Computed values

At the HSE06 level, ordered Ga0.5Al0.5P0.75Sb0.25 [P3m1, no. 156] (remark: doubtful: it includes the strain energy of another functional's geometry) shows a ΔHf of -0.48 eV per atom.
At the MACE-MPA-0 (machine-learned potential) level, La2CaAl [P4mm] shows a ΔHf of -0.12 eV per atom.
According to PBEsol, In4GaPSb4 [R3m] has a ΔHf of -0.07 eV per atom.
According to SOGGA11, CrP2 (chromium diphosphide) [P6_3/mmc, no. 194] has a ΔHf of -0.46 eV per atom.
According to r2SCAN, Hf3Au [Pm-3n, no. 223] has a ΔHf of -0.30 eV per atom.
According to PET-OMat-S (machine-learned potential), HfAl5 [Cmmm, no. 65] has a ΔHf of -0.21 eV per atom.
At the MACE-MPA-0 (machine-learned potential) level, CaRu2S5O [Cm, no. 8] (remark: doubtful: it relaxed to a cell whose proportions differ from the given one's by over 8%) shows a ΔHf of -0.68 eV per atom.
At the LDA level, MgZn4SSe4 [R3m] shows a ΔHf of -0.81 eV per atom.
At the PBEsol level, ordered Hg0.5Mg0.5Se [Pmc2_1, no. 26] shows a ΔHf of -0.70 eV per atom.
According to LDA, ordered PbZn2S2.5Se0.5 [R3m, no. 160] (remark: doubtful: it includes the strain energy of another functional's geometry) has a ΔHf of -0.60 eV per atom.
At the PET-OMat-S (machine-learned potential) level, Ag2Au [Immm] shows a ΔHf of -0.06 eV per atom.
At the SevenNet-l3i5 (machine-learned potential) level, Au2AgPd3In2 [C222, no. 21] shows a ΔHf of -0.35 eV per atom.
According to TM, MgCd2Se2Te [Imm2, no. 44] (remark: doubtful: it includes the strain energy of another functional's geometry) has a ΔHf of -0.65 eV per atom.
At the PBEsol level, ordered In0.4Al0.6As0.4Sb0.6 [R3m, no. 160] shows a ΔHf of -0.16 eV per atom.
At the r2SCAN+SOC level, BeCdGe2As4 [I-42m, no. 121] (remark: doubtful: it includes the strain energy of another functional's geometry) shows a ΔHf of -0.15 eV per atom.
At the r2SCAN level, VNi2Ag [P4/mmm, no. 123] shows a ΔHf of 0.05 eV per atom.
At the PET-OMat-S (machine-learned potential) level, Na2ZnSnSTe3 [Cm, no. 8] shows a ΔHf of -0.57 eV per atom.
According to PET-OMat-S (machine-learned potential), InCdAs2 [P2/m, no. 10] has a ΔHf of 0.04 eV per atom.
At the vdW-DF level, AlRhF6 [R-3, no. 148] shows a ΔHf of -2.82 eV per atom.
According to PBEsol+SOC, PtCdAg2 [P4mm] (remark: doubtful: it includes the strain energy of another functional's geometry) has a ΔHf of -0.07 eV per atom.
At the HSE06 level, Sc2InN [R-3m] shows a ΔHf of -1.29 eV per atom.
According to PET-OMAD-S (machine-learned potential), BaCu2AsP [I4mm, no. 107] has a ΔHf of -0.54 eV per atom.
At the HSE06 level, ZnCo2Ga [Fm-3m, no. 225] shows a ΔHf of 0.08 eV per atom.
At the r2SCAN level, ordered Mg0.5Cd0.5B2C2 [P2/m, no. 10] shows a ΔHf of -0.03 eV per atom.
At the LDA level, In3Ga2N4As [R3m, no. 160] (remark: doubtful: it includes the strain energy of another functional's geometry) shows a ΔHf of -0.24 eV per atom.
According to r2SCAN, BaAuP [P63/mmc] has a ΔHf of -1.04 eV per atom.
According to r2SCAN+rVV10+SOC, ordered Mg0.5Hg0.25Zn0.25Se0.25Te0.75 [Cm, no. 8] (remark: doubtful: it includes the strain energy of another functional's geometry) has a ΔHf of -0.71 eV per atom.
At the rev-vdW-DF2 level, ordered PdIn0.5Al0.5 [Fm-3m, no. 225] shows a ΔHf of -0.58 eV per atom.
At the TM level, ordered Ba0.25Ca0.75S [Cmmm, no. 65] (remark: doubtful: it includes the strain energy of another functional's geometry) shows a ΔHf of -2.22 eV per atom.
According to mBEEF, CaLa2ZrO6 [R3, no. 146] has a ΔHf of -3.69 eV per atom.
According to MACE-MPA-0 (machine-learned potential), Au2Sn [P4/nmm] has a ΔHf of -0.11 eV per atom.
At the optPBE-vdW level, SrAgCuGe2 [I-4m2, no. 119] shows a ΔHf of -0.34 eV per atom.